First-principles data

Q: What does PBE0-D3(BJ)//ωB97X-D3(BJ) give for the gas-phase reaction CH3C(O)OH + cyclo[OSiH2OSiH2] → CH3C(O)OSiH2OSiH2OH (second reactant: a molecular model of a siloxane ring of two Si; surface modeled: silica) (remark: not checked against measurements)?
A: The ΔH$_{rxn}$ at 298 K is -131.3 kJ mol⁻¹.

Q: What does ωB97M-V//ωB97X-D3(BJ) give for the vapor-phase conversion of MoO$_{2}$I$_{2}$ and SiCl$_{3}$ into MoO$_{2}$I and SiCl$_{3}$I by an abstraction mechanism (remark: this method missed its lab check on transition metals' reaction enthalpies)?
A: The ΔH$_{rxn}$ at 298 K is -43.8 kJ mol⁻¹, the ΔG$_{rxn}$ (100 °C, 1 bar) is -47.4 kJ mol⁻¹, the ΔG$_{rxn}$ (200 °C, 1 bar) is -48.3 kJ mol⁻¹, the ΔG$_{rxn}$ (300 °C, 1 bar) is -49.2 kJ mol⁻¹ and the ΔG$_{rxn}$ (400 °C, 1 bar) is -50.1 kJ mol⁻¹.

Task: estimate the ωB97M-V//ωB97X-D3(BJ) result for the gas-phase oxidative addition WCp2 + SiH4 → WH(SiH3)Cp2 (remark: this method missed its lab check on transition metals' reaction enthalpies; strong spin-orbit coupling is left out).
Answer: ΔH$_{rxn}$ at 298 K -183.9 kJ mol⁻¹, ΔG$_{rxn}$ (100 °C, 1 bar) -119.9 kJ mol⁻¹, ΔG$_{rxn}$ (200 °C, 1 bar) -103.0 kJ mol⁻¹, ΔG$_{rxn}$ (300 °C, 1 bar) -86.3 kJ mol⁻¹ and ΔG$_{rxn}$ (400 °C, 1 bar) -69.7 kJ mol⁻¹

Task: estimate the ωB97M-V//ωB97X-D3(BJ) result for the gas-phase reaction Hf(CH3O)(MeCp)2(CH3) + HOSiH2OSiH2OH → Hf(OSiH2OSiH2OH)(CH3O)(MeCp)(CH3) + MeCpH (second reactant: a molecular model of a pair of neighbouring silanols; surface modeled: silica; MeCpH: 1-methylcyclopentadiene) (remark: not checked against measurements; the new group bends back onto the metal, which a surface may not allow).
Answer: ΔH$_{rxn}$ at 298 K -43.4 kJ mol⁻¹, ΔG$_{rxn}$ (100 °C, 1 bar) -41.2 kJ mol⁻¹, ΔG$_{rxn}$ (200 °C, 1 bar) -40.3 kJ mol⁻¹, ΔG$_{rxn}$ (300 °C, 1 bar) -39.3 kJ mol⁻¹ and ΔG$_{rxn}$ (400 °C, 1 bar) -38.2 kJ mol⁻¹

Q: What does ωB97M-V//PBE0-D3(BJ) give for the gas-phase reaction SiClF3 → SiF3 + Cl?
A: The enthalpy of reaction at 298 K is 497.4 kJ mol⁻¹.

Task: estimate the PBE0-D3(BJ) result for the gas-phase reaction cyclo[C(CHCH2)CHCHCHCHCH] → cyclo[C(CHCH)CHCHCHCHCH] + H (remark: not checked against measurements).
Answer: enthalpy of reaction at 298 K 449.7 kJ mol⁻¹ and molar reaction entropy at 298 K, 1 bar 117 J/(mol K)

Q: What does CCSD(T)//PBE0-D3(BJ) give for the gas-phase reaction GaH2(OtBu) → GaH2(OH) + Me2C=CH2 (remark: not checked against measurements)?
A: The enthalpy of reaction at 298 K is 57.0 kJ mol⁻¹.

Task: estimate the PBE0-D3(BJ) result for the gas-phase reaction WO2Cl2 + H2 → WO2HCl + HCl (remark: not checked against measurements).
Answer: enthalpy of reaction at 298 K 115.6 kJ mol⁻¹ and ΔS of reaction at T = 298 K and p = 1 bar 34 J/(mol K)

Task: estimate the ωB97M-V//ωB97X-D3(BJ) result for the bimolecular gas-phase exchange InF3 + Al(CH3)2Cl → InClF2 + Al(CH3)2F (remark: not checked against measurements).
Answer: ΔH$_{rxn}$ at 298 K -83.9 kJ mol⁻¹, ΔG$_{rxn}$ (100 °C, 1 bar) -87.5 kJ mol⁻¹, ΔG$_{rxn}$ (200 °C, 1 bar) -88.3 kJ mol⁻¹, ΔG$_{rxn}$ (300 °C, 1 bar) -89.2 kJ mol⁻¹ and ΔG$_{rxn}$ (400 °C, 1 bar) -90.1 kJ mol⁻¹

Task: estimate the ωB97M-V//ωB97X-D3(BJ) result for the gas-phase ligand exchange SiH2Cl2 + BH3 → SiH3Cl + BH2Cl (remark: not checked against measurements).
Answer: ΔH$_{rxn}$ at 298 K -4.3 kJ mol⁻¹, ΔG$_{rxn}$ (100 °C, 1 bar) -8.0 kJ mol⁻¹, ΔG$_{rxn}$ (200 °C, 1 bar) -8.9 kJ mol⁻¹, ΔG$_{rxn}$ (300 °C, 1 bar) -9.7 kJ mol⁻¹ and ΔG$_{rxn}$ (400 °C, 1 bar) -10.5 kJ mol⁻¹

Task: estimate the r²SCAN-D4//ωB97X-D3(BJ) result for the gas-phase reaction MoO2Br2 + Si(NH2)(OSiH3)3 → MoO2(NH2)Br + SiBr(OSiH3)3 (second reactant: a molecular model of an amino group on oxide; surface modeled: silicon oxynitride) (remark: not checked against measurements).
Answer: ΔH$_{rxn}$ at 298 K 21.2 kJ mol⁻¹

Q: What does PW6B95-D3(BJ)//ωB97X-D3(BJ) give for the gas-phase reaction WCl5 + cyclo[NHSiH2NHSiH2] → W(cyclo[NSiH2NHSiH2])Cl4 + HCl (second reactant: a molecular model of a silazane ring of two Si; surface modeled: silicon nitride) (remark: not checked against measurements; a structure keeps a stray imaginary mode; strong spin-orbit coupling is left out)?
A: The ΔH$_{rxn}$ at 298 K is -46.5 kJ mol⁻¹.